Calculated properties

r2SCAN+rVV10 gives CsLiMn2As2 (cesium lithium manganese arsenide) [P4/nmm] a heat of formation of -0.68 eV per atom.

r2SCAN gives NaCoSnO4 [P-6] (no spin) an atomic volume of 10.5 Å3/atom.

PBEsol gives the La-Pt-Al compound LaPt2Al2 [I4/mmm] a heat of formation of -1.08 eV per atom.

G₀W₀@r2SCAN predicts that LuHf2TaO8 [Fmm2] has a G0W0-corrected r2SCAN minimum direct band gap of 6.47 eV and a ΔE_g (direct minus fundamental, G0W0 from r²SCAN) of 0.12 eV.

r2SCAN gives Na3NiO4 (sodium nickel oxide) [Pmn21] a density ρ of 2.67 g cm⁻³ and a cohesive energy of 3.54 eV per atom.

r2SCAN gives RbAuO(O2) [C2/c] a heat of formation of -0.63 eV per atom.

PBE predicts that BaPt4B4 (barium platinum boride) [I4/m] has a density ρ of 12.34 g cm⁻³, an E_hull (compound itself excluded from the hull) of 62 meV per atom, a cohesive energy of 5.85 eV per atom and a density of states at the Fermi level of 0.20 per eV per atom.

PBE predicts that W2Hf2C3N [P63/mmc] has a calculated band gap of 0.00 eV.

PBEsol+DMFT at 600 K with a fixed double counting, paramagnetic gives the Lu-Cr-Al compound LuCr2Al4 [I4/mmm] (double counting: fixed, kelvin: 600) an E_g (DMFT, paramagnetic) of 0.0 eV, a DMFT mass renormalization of 2.1, an electronic specific heat coefficient γ per formula unit from dynamical mean-field theory of 29.3 mJ/(mol K²), a maximum persistent local magnetic moment along one axis in the paramagnetic state (DMFT) of 1.1 μB and a largest equal-time local moment along one axis in DMFT of 2.40 μB.

r2SCAN gives TlCuSe (thallium copper selenide) [Cmcm] a heat of formation of -0.23 eV per atom. Experiment gives TlCuSe (P4/nmm) a formation enthalpy of -80.5 kJ/mol (298 K, EMF).

r2SCAN+rVV10 gives Ni2In-type Rb2S [P63/mmc] a G-modulus of 10 GPa and a Young's modulus of 26 GPa.

r2SCAN gives VI2 (vanadium iodide) [Pnnm] a heat of formation of -0.77 eV per atom. In the lab, VI2 (P-3m1) shows a formation enthalpy of -60.1 kcal/mol (298 K).

vdW-DF-cx gives Ca2MgSnS4 (calcium magnesium tin sulfide) [P4/mmm] a heat of formation of -1.60 eV per atom.

r2SCAN predicts that the La-Mn-Sn compound La3Mn4Sn4 [Immm] has a net spin moment of 0.00 Bohr magnetons per atom.

r2SCAN predicts that Cs2NaLaP2 (cesium sodium lanthanum phosphide) [P-4m2] has a heat of formation of -0.87 eV per atom.

r2SCAN gives AuUTe [Pnma] a heat of formation of -0.78 eV per atom.